Calculated properties

Task: estimate the r2SCAN result for AgNi(SeO3)2 (No. 14).
Answer: mass density 5.69 g/cm³, decomposition energy ΔE_d (compound minus competing phases) 15 meV/atom and energy of cohesion 3.74 eV per atom

Q: What does r2SCAN give for YFe4P2 (No. 136)?
A: The V/N is 13.9 Å³/atom.

Task: estimate the r2SCAN result for La2AuTl (No. 38).
Answer: enthalpy of formation -0.66 eV per atom

Q: What does r²SCAN+U give for AgMnF4 (No. 14)?
A: The mass density is 5.08 g/cm³ and the decomposition energy ΔE_d (compound minus competing phases) is -14 meV/atom.

Q: What does an optimally tuned hybrid (PBE-based, with a spin-orbit correction) give for α-sodium antimony disulfide?
A: The calculated difference between the minimum direct gap and the fundamental gap with the optimally tuned hybrid functional is 0.00 eV.

Task: estimate the r²SCAN+rVV10 result for PaHfS4 (C2/m) (remark: the magnetic order is undecided).
Answer: magnetization M 0.16 Bohr magnetons per atom

Q: What does r2SCAN give for CsTaVO5 (No. 12)?
A: The V/N is 15.5 Å³/atom.

Q: What does r²SCAN+rVV10 give for Ti5Sn2S12 (No. 12)?
A: The enthalpy of formation is -1.24 eV per atom.

Q: What does r²SCAN+rVV10 give for CsAu2P (No. 129)?
A: The mass density is 8.15 g/cm³, the decomposition energy ΔE_d (compound minus competing phases) is 11 meV/atom and the energy of cohesion is 3.42 eV per atom.

Task: estimate the rev-vdW-DF2 result for SnBiAsTe (R3m).
Answer: enthalpy of formation -0.16 eV per atom

Q: What does PBEsol, harmonic give for Pt3Au2Ga6Al4 (No. 166)?
A: The lowest non-acoustic phonon frequency at Γ using the PBEsol functional (negative values denote imaginary modes) is 23 cm-1, the ω_max(Γ) (PBEsol, no NAC) is 292 cm-1, the min ω_ph(q) over cell-doubling q (PBEsol, < 0 if imaginary) is 14 cm-1, the largest imaginary phonon frequency from PBEsol (shown as negative, 0 if none) is 0 cm-1, the upper edge of the PBEsol phonon spectrum is 313 cm-1 and the mean vibrational frequency calculated with the PBEsol functional is 160 cm-1.

Task: estimate the r²SCAN+rVV10 result for chromium vanadate (No. 9).
Answer: largest local moment 2.24 μ_B, saturation magnetization 0.59 T and FM stabilisation energy against the most favourable competing order 4 meV per magnetic atom
In experiments on CrVO4 (Cmcm), the ordered moment is 2.1 μB (for Cr, 4.2 K).

Q: What does r2SCAN give for Cu2MgO4 (No. 227)?
A: The magnetization M is 0.57 Bohr magnetons per atom.

Q: What does r2SCAN give for B2 MnNi (No. 221)?
A: The modulus of rigidity is 69.6 GPa and the E-modulus is 181 GPa.

Q: What does PBEsol give for GdRh2GeSi (No. 107)?
A: The E_g (PBEsol, f bands excluded, Hubbard-I valence) is 0.0 eV.

Task: estimate the r2SCAN result for lithium hexafluoromanganate(IV) (No. 204).
Answer: calculated band gap E_g 3.75 eV

Q: What does HSE06 give for apatite-type Pb5(AsO4)3Cl?
A: The calculated band gap E_g is 4.26 eV.

Q: What does r²SCAN+rVV10 give for KHSO4·H2O (No. 1)?
A: The V/N is 12.6 Å³/atom.

Q: What does r2SCAN give for wurtzite-derived orthorhombic zinc tin nitride (No. 33) (species: N2)?
A: The average E_des (full N2 desorption) is 0.34 eV per molecule and the relative mass loss Δm/m_0 on full N2 removal is 13.2 %.

Task: estimate the r²SCAN+rVV10 result for tristrontium uranate (No. 14).
Answer: compression modulus 105 GPa

Q: What does GW (G₀W₀@r²SCAN) give for M-type lutetium tantalate (No. 15)?
A: The calculated band gap E_g is 6.34 eV.

Task: estimate the HSE06 result for ordered Na0.5Li1.5SO4 (No. 1).
Answer: calculated E_g (direct) 7.64 eV, mass density 2.28 g/cm³ and decomposition energy ΔE_d (compound minus competing phases) 41 meV/atom

Task: estimate the G₀W₀@r²SCAN result for aluminum nitride.
Answer: minimum direct band gap E_g (G0W0 on r2SCAN) 6.36 eV and smallest vertical gap minus band gap by single-shot GW on r2SCAN orbitals 0.00 eV
Measurements on it find a band gap of 6.2 eV (wurtzite, 298 K).

Q: What does HSEsol give for Cs2CuBi (No. 63)?
A: The magnetization M is 0.00 Bohr magnetons per atom.